Task: estimate the DFT-PBEsol result for AgTi4 in I4/mmm, no. 139.
Answer: density of states within about 0.2 eV of the Fermi energy 1.265 states/eV per atom, Hill shear modulus 45.35 GPa, VRH Young's modulus 120.7 GPa, elastic constant C11 190.1 GPa, elastic constant C12 55.63 GPa and elastic constant C13 104.6 GPa

Q: What does DFT (r2SCAN) give for Cu2MgTe4V in I-42m, no. 121 (on the lattice of MgCu2SnTe4)?
A: The density of states within about 0.2 eV of the Fermi energy is 0.567 states/eV per atom, the degree of spin polarisation around EF is 65.61 % and the largest local magnetic moment (spin contribution) is 1.906 μB.

Q: What does hybrid DFT (HSE06) give for AuLaPtZn in R3m, no. 160 (on the lattice of MgLaPtAu)?
A: The density of states within about 0.2 eV of the Fermi energy is 0.382 states/eV per atom and the Fermi-surface average of vF is 7.243 10⁵ m/s.

Task: estimate the vdW-DF3-opt1 result for AuBaSrZn in R3m, no. 160.
Answer: density of states within about 0.2 eV of the Fermi energy 0.861 states/eV per atom and Fermi-surface average of vF 3.653 10⁵ m/s

Task: estimate the WC result for Al2Ru3Ti in Cmmm, no. 65.
Answer: density of states within about 0.2 eV of the Fermi energy 0.744 states/eV per atom

Task: estimate the vdW-DF-cx result for CLaMo2Si2 in P4/mmm, no. 123 (+2.4% uniaxial strain along [110]).
Answer: density of states within about 0.2 eV of the Fermi energy 0.467 states/eV per atom, E_strain 7.121 meV atom⁻¹ and uniaxial tensile stress (negative in compression) 5.791 GPa

Q: What does hybrid DFT (HSE06) give for Hf2Mn3Ga in R-3m (+1% biaxial strain in the (0001) plane, other dimensions held)?
A: The density of states within about 0.2 eV of the Fermi energy is 0.469 states/eV per atom, the E_strain is 4.296 meV atom⁻¹ and the average in-plane stress (tensile positive) is 4.675 GPa.

Task: estimate the MS-PBEl result for PdSbV in F-43m, no. 216 (at 2.5 GPa).
Answer: density of states within about 0.2 eV of the Fermi energy 0.556 states/eV per atom, Fermi-surface average of vF 2.535 10⁵ m/s, degree of spin polarisation around EF 83.23 % and largest local magnetic moment (spin contribution) 2.070 μB

Q: What does AM05 give for Al2CuNiPt2 in R3m, no. 160 (+2.25% shear strain between [1-100] and [11-20])?
A: The density of states within about 0.2 eV of the Fermi energy is 0.538 states/eV per atom, the E_strain is 0.284 meV atom⁻¹ and the shear component of the stress tensor is 0.206 GPa.

Q: What does rVV10 give for Se2Sn3Te4 in P-3m1, no. 164 (on the lattice of Zr3Se2Te4)?
A: The density of states within about 0.2 eV of the Fermi energy is 0.533 states/eV per atom.

Task: estimate the hybrid DFT (HSE06) result for Ag5Pd in Cmmm, no. 65 (+0.8% biaxial strain in the (100) plane).
Answer: density of states within about 0.2 eV of the Fermi energy 0.211 states/eV per atom, E_strain 0.785 meV atom⁻¹ and average in-plane stress (tensile positive) 0.851 GPa

Task: estimate the PBEsol+U result for LaSiZn in P63/mmc, no. 194.
Answer: density of states within about 0.2 eV of the Fermi energy 0.761 states/eV per atom

Q: What does DFT-PBEsol give for SrCu4P2 in R-3m?
A: The density of states within about 0.2 eV of the Fermi energy is 0.238 states/eV per atom, the Hill shear modulus is 32.37 GPa, the VRH Young's modulus is 87.76 GPa, the elastic constant C11 is 189.8 GPa, the elastic constant C12 is 86.32 GPa and the elastic constant C13 is 54.62 GPa.

Q: What does r2SCAN+rVV10 give for B2LaNi2 in C2/c, no. 15?
A: The density of states within about 0.2 eV of the Fermi energy is 0.476 states/eV per atom.

Task: estimate the WC result for In2ZnZr in I4/mmm, no. 139.
Answer: density of states within about 0.2 eV of the Fermi energy 0.706 states/eV per atom and Fermi-surface average of vF 4.668 10⁵ m/s

Task: estimate the AM05 result for Al3CuGe2Y3 in P-62m, no. 189.
Answer: density of states within about 0.2 eV of the Fermi energy 0.441 states/eV per atom

Q: What does DFT (r2SCAN) give for Hf4PdPt in P4/mmm, no. 123 (-2.4% uniaxial strain along [001])?
A: The density of states within about 0.2 eV of the Fermi energy is 0.500 states/eV per atom, the E_strain is 3.379 meV atom⁻¹ and the uniaxial tensile stress (negative in compression) is -2.418 GPa.

Q: What does optB86b-vdW give for L12 Pt3Ti in Pm-3m, no. 221 (-2% uniaxial strain along [111])?
A: The density of states within about 0.2 eV of the Fermi energy is 0.467 states/eV per atom, the Fermi-surface average of vF is 2.440 10⁵ m/s, the E_strain is 7.328 meV atom⁻¹ and the uniaxial tensile stress (negative in compression) is -7.708 GPa.

Q: What does hybrid DFT (HSE06) give for EuLaPd2Sb2 in P-3m1, no. 164?
A: The density of states within about 0.2 eV of the Fermi energy is 0.273 states/eV per atom, the degree of spin polarisation around EF is 9.09 %, the Hill shear modulus is 29.50 GPa, the VRH Young's modulus is 77.48 GPa, the elastic constant C11 is 138.2 GPa and the elastic constant C12 is 89.40 GPa.

Q: What does r2SCAN-L give for Hf2CuIr in Fm-3m?
A: The density of states within about 0.2 eV of the Fermi energy is 0.673 states/eV per atom.

Task: estimate the DFT-PBEsol result for ordered PbSi0.5Ge1.5 in Cm, no. 8 (at 2 GPa).
Answer: density of states within about 0.2 eV of the Fermi energy 0.101 states/eV per atom

Task: estimate the r2SCAN+D3(BJ) result for SSnTe in R-3m, no. 166 (on the lattice of TiSTe).
Answer: density of states within about 0.2 eV of the Fermi energy 0.441 states/eV per atom

Q: What does rMS-RPBEl give for BiInO2Sc in I4mm, no. 107 (+2.4% biaxial strain in the (001) plane, other dimensions held)?
A: The density of states within about 0.2 eV of the Fermi energy is 0.235 states/eV per atom, the E_strain is 10.84 meV atom⁻¹ and the average in-plane stress (tensile positive) is 4.096 GPa.

Task: estimate the hybrid DFT (HSE06) result for MgIn2 in P-62m (remark: doubtful).
Answer: density of states within about 0.2 eV of the Fermi energy 0.469 states/eV per atom